DFT results

| compound | space group | theory | DD-r²SCANH direct–fundamental gap difference E_g,dir − E_g [eV] |
|---|---|---|---|
| BaMgS2 | Cmc21 | DD-r2SCANH with spin-orbit coupling | 0.13 |
| rhombohedral pyrochlore La3O14Sb3Zn2 | - | DD-r2SCANH with spin-orbit coupling | 0.00 |
| CaTeO3 | Pnma | DD-r2SCANH with spin-orbit coupling | 0.05 |
| Cl5K2NOs | Pnma | DD-r2SCANH with spin-orbit coupling | 0.00 |
| gamma-Cl2Pd | - | DD-r2SCANH with spin-orbit coupling | 0.36 |
| HISr | P4/nmm | DD-r2SCANH with spin-orbit coupling | 0.08 |
| LiGe2N3 | Cmc21 | DD-r2SCANH with spin-orbit coupling | 0.00 |
| Hf2I4N2Pt | C2/m | DD-r2SCANH with spin-orbit coupling | 0.04 |
| Sc2O3 | R-3c | DD-r2SCANH | 0.16 |
| KH2PO4 | Fdd2 | DD-r2SCANH | 0.03 |
| O2Zr | Pnma | DD-r2SCANH with spin-orbit coupling | 0.08 |
| LaIrS3 | Cmcm | DD-r2SCANH with spin-orbit coupling | 0.06 |
| stolzite (O4PbW) | - | DD-r2SCANH with spin-orbit coupling | 0.12 |
| Li2O3Pb | C2/c | DD-r2SCANH with spin-orbit coupling | 0.20 |
| Ba2(OH)3I | P-62m | DD-r2SCANH with spin-orbit coupling | 0.00 |
| Ba2ZrTiO6 | Amm2 | DD-r2SCANH with spin-orbit coupling | 0.36 |
| ordered NaBr0.5Cl2.5 | C2/m | DD-r2SCANH with spin-orbit coupling | 0.00 |
| HK2NbO4 | P1 | DD-r2SCANH with spin-orbit coupling | 0.49 |
| CsI | Fm-3m | DD-r2SCANH with spin-orbit coupling | 0.00 |
| As2S2Te | P21/c | DD-r2SCANH with spin-orbit coupling | 0.02 |
| ordered Na1.5Li0.5TiO3 | C2/c | DD-r2SCANH | 0.13 |
| Br4MgTl2 | I4/mmm | DD-r2SCANH with spin-orbit coupling | 0.33 |
| Bi4O13Re2 | P21 | DD-r2SCANH with spin-orbit coupling | 0.02 |
| monoclinic CLi2O3 | - | DD-r2SCANH | 0.11 |
| Ac2O2Te | P-3m1 | DD-r2SCANH with spin-orbit coupling | 0.12 |
| delafossite AgLuO2 | - | DD-r2SCANH with spin-orbit coupling | 0.87 |
| Be2ISb | I-42d | DD-r2SCANH with spin-orbit coupling | 0.11 |
| I4LiY | P2/m | DD-r2SCANH with spin-orbit coupling | 0.00 |
| CaP2Se6Sn | P-1 | DD-r2SCANH with spin-orbit coupling | 0.14 |
| Cs2O4W | Pnma | DD-r2SCANH with spin-orbit coupling | 0.00 |
| CuK2P | Cmcm | DD-r2SCANH with spin-orbit coupling | 0.09 |
| FNTi | Pbcm | DD-r2SCANH | 0.27 |